First-principles data

According to DFT (r2SCAN), HfSiO4 [I41/amd] has a highest bulk phonon frequency in the 180-atom supercell without LO–TO splitting of 1117 1/cm.